compound & symmetry & system & functional & calculated band gap [eV] \\
\hline
Ge3N4 & P31c & - & DFT-r2SCAN & 2.8 \\
Mg$_{2}$LaH$_{7}$ & P4$_{1}$2$_{1}$2, no. 92 & - & DFT-r2SCAN & 3.0 \\
IrFe$_{7}$Nb$_{8}$Sb$_{8}$ & Imm2, no. 44 & - & DFT-r2SCAN & 0.0 \\
GaScCaO$_{4}$ & P2$_{1}$/c, no. 14 & no spin & r2SCAN+U & 4.8 \\